Computed values

- NH₂-terminated α-cristobalite SiO₂(101) at 4.9 NH₂ nm⁻², etch step (*O)2Si(OH)2 + H2O(g) + H2O(g) → (*O)Si(OH)3 + *OH + H2O(g) (H2O breaking the Si-O back bond, with a second H2O as the proton's relay; once the site has reacted with 1 H2O), supercell cross-section 1.63 nm²: RPBE//r²SCAN+rVV10 (remark: r2SCAN+rVV10 missed its lab check on barriers; a higher saddle may lie on the way; a lower path may exist; the surface is metastable, as it has a lower form) activation energy E_a with respect to the adsorbed reactant state 1.34 eV, saddle-point energy relative to the separated-reactant asymptote 1.03 eV, backward barrier from the surface-bound products 0.83 eV